Simulation summary

ordered Hf0.5Zr0.5O2 in P-1, no. 2 was studied in DFT-r2SCAN, where its highest polar longitudinal frequency equals 805 cm-1.